Calculated properties

Within SevenNet-l3i5 (machine-learned potential), Ir₇Ga in Fm3̄m is found to have a Voigt–Reuss–Hill shear modulus of 107.5 GPa, an aggregate Young's modulus Y (VRH) of 291.3 GPa, a second-order elastic constant C11 of 425.6 GPa, a second-order elastic constant C12 of 289.8 GPa, a second-order elastic constant C44 of 146.2 GPa and a VRH Poisson's ratio of 0.355. C15 LaIr₂ was studied in rMS-RPBEl (remark: doubtful: it includes the strain energy of another functional's geometry), where its ΔH_f equals -0.7 eV per atom. Zn substituting for Al (13-fold site) in IrAl2 in P31m (1 in 36) was studied in r2SCAN+D3(BJ)+SOC (remark: doubtful: it includes the strain energy of another functional's geometry), where its energy of substitution equals 0.8 eV. Within PET-OMAD-S+D3(BJ) (machine-learned potential), MgCd₄S₂Te₃ in R3m is found to have a second-order elastic constant C44 of 10.57 GPa, a VRH Poisson's ratio of 0.378, a speed of sound (longitudinal, polycrystalline) of 3.546 km s⁻¹, a S-wave velocity of the polycrystalline material of 1.568 km s⁻¹ and a Debye temperature (elastic) of 171.8 K.